{"compound": "Cr₂VTiN₄", "space_group": "Pmm2, orthorhombic", "method": "r2SCAN", "remark": "doubtful: it includes the strain energy of another functional's geometry", "formation energy from the elements [eV atom⁻¹]": -1.21}
{"compound": "SnPb₅Se₆", "space_group": "P3̄m1, trigonal", "method": "HSE06", "formation energy from the elements [eV atom⁻¹]": -0.58}